crystal & symmetry & system & functional & four-phonon scattering rate of heat-carrying phonons normalized to their total rate at 300 K (Boltzmann equation, r2SCAN functional) [%] & phonon mean-free-path at a normalised accumulated thermal conductivity of 0.5 at 300 K (Peierls–Boltzmann equation, r²SCAN) [nm] \\
\hline
FeAlN₂ & P4̄m2 & temperature: 300 & r²SCAN & 3.4 & 383.6 \\